With PBE0-D3(BJ)/SMD//B3LYP-D4, we obtain for aqueous-phase Si–C bond cleavage by H2O in Si(CH2SiH3)F2-CH2SiH3 (SiC or SiCO cluster model) (model with 3 extra explicit waters, reacting directly in pure water without forming an adduct) (remark: this method missed its lab check) a ΔGRC relative to isolated reactants (T = 25 °C) of 24.5 kJ mol⁻¹, a Gibbs energy of the transition state relative to the separated reactants (Si-O forms, Si-C breaks and 4 H transfers, 25 °C) of 164.7 kJ/mol and a ΔG of the product complex vs. separated reactants (25 °C) of -63.2 kJ mol⁻¹.
Calculations on the reaction HfI4 → HfI4* (between the inhibitors) at a full inhibitor layer of (dimethylamino)trimethylsilane (bound by SiMe3(NMe2) + H* → SiC3H9* + C2H7N; 2.5 per nm²), less one molecule per cell, on amorphous HfO2 with 6.7 OH per nm² (1.19 nm² cell) with optB88-vdW//r²SCAN+rVV10 (remark: not checked against measurements; one patch of a glass that a learned potential made) yield a ΔE, separated reactants → adsorbed products of -1.93 eV.
Calculations on the reaction AlH(CH3)2Br* + TiBr3* → Al(CH3)2Br* + TiHBr3* on Al-terminated Al3Ti(110) with r²SCAN+rVV10//rev-vdW-DF2 (remark: the same calculation in rev-vdW-DF2 missed its lab check; may include the slab's own magnetism; the program warned about an electronic state; the path may rise further; only an estimate, as no saddle converged; further bonds break past the saddle) yield a transition-state energy relative to the separately adsorbed reactants of 0.72 eV.
With HSE06 on r²SCAN geometries, we obtain for an O atom (bonded to 1 In and 2 Ga; 2.87 Å from the defect) at interstitial H (charge -1; as H on metal; nearest metals Ga at 1.8 Å, In at 2.0 Å, In at 2.7 Å, In at 3.1 Å and In at 3.4 Å) in In-Ga-O in the amorphous phase (In:Ga at. ratio 1:1) (remark: such values missed their lab check; a learned potential made the glass; usually not the lowest form at this charge; includes a lasting rearrangement of the glass) a ¹⁷O quadrupolar coupling constant C_Q of 5.27 MHz.